Computed values

Formula	System	Functional	Remark	Result
gaseous SbH2(SH)	name: dihydrido(sulfanyl)antimony	ωB97X-D3(BJ)	-	zero-point energy E<sub>ZP</sub> 0.636 eV; lowest harmonic frequency 164 1/cm; highest harmonic frequency 2762 1/cm
gaseous SiH2(C2H4)⁻	doublet, rearranged, anion of: (ethylene)dihydridosilicon	ωB97X-D3(BJ)	the ion is at best metastable	zero-point energy E<sub>ZP</sub> 1.779 eV
gaseous Mg(OH)2⁺	doublet, cation of: dihydroxomagnesium	ωB97X-D3(BJ)	-	zero-point energy E<sub>ZP</sub> 0.682 eV; lowest harmonic frequency 214 1/cm; highest harmonic frequency 3870 1/cm
gaseous BMe2(SMe)	name: (methanethiolato)dimethylborane	ωB97X-D3(BJ)	-	zero-point energy E<sub>ZP</sub> 3.199 eV
gaseous InH2Me⁺	doublet, cation of: dihydrido(methyl)indium	ωB97X-D3(BJ)	-	zero-point energy E<sub>ZP</sub> 1.241 eV; lowest harmonic frequency 20 1/cm; highest harmonic frequency 3269 1/cm
gaseous In(NCO)⁺	doublet, cation of: (isocyanato)indium	ωB97X-D3(BJ)	-	zero-point energy E<sub>ZP</sub> 0.291 eV; lowest harmonic frequency 51 1/cm; highest harmonic frequency 1976 1/cm
gaseous SiH2(NEtMe)⁻	singlet, anion of: (ethylmethylamido)dihydridosilicon	ωB97X-D3(BJ)	-	zero-point energy E<sub>ZP</sub> 3.388 eV
gaseous Ti(O)H⁻	triplet, anion of: hydridooxotitanium	ωB97X-D3(BJ)	-	zero-point energy E<sub>ZP</sub> 0.170 eV
gaseous YOBr⁺	doublet, cation of: bromooxoyttrium	ωB97X-D3(BJ)	-	zero-point energy E<sub>ZP</sub> 0.065 eV
gaseous SiHF2⁺	singlet, cation of: difluorosilyl radical	ωB97X-D3(BJ)	-	zero-point energy E<sub>ZP</sub> 0.386 eV
gaseous ZnEt2(SMe2)⁻	doublet, in loosely held pieces, anion of: (dimethyl sulfide)diethylzinc	ωB97X-D3(BJ)	more diffuse functions might bind the anion more; the ion is at best metastable	zero-point energy E<sub>ZP</sub> 5.565 eV
gaseous LiCp⁺	doublet, cation of: (cyclopentadienyl)lithium	ωB97X-D3(BJ)	-	zero-point energy E<sub>ZP</sub> 2.220 eV
gaseous Ga(OMe)3⁻	doublet, anion of: trimethoxogallium	ωB97X-D3(BJ)	-	zero-point energy E<sub>ZP</sub> 3.340 eV
gaseous GeH3(tBu)	name: (tert-butyl)germane	ωB97X-D3(BJ)	-	zero-point energy E<sub>ZP</sub> 3.959 eV
gaseous AlMeI⁻	singlet, anion of: iodo(methyl)aluminium	ωB97X-D3(BJ)	-	zero-point energy E<sub>ZP</sub> 0.953 eV; lowest harmonic frequency 130 1/cm; highest harmonic frequency 3081 1/cm
gaseous CrMe2	name: dimethylchromium	ωB97X-D3(BJ)	-	zero-point energy E<sub>ZP</sub> 1.861 eV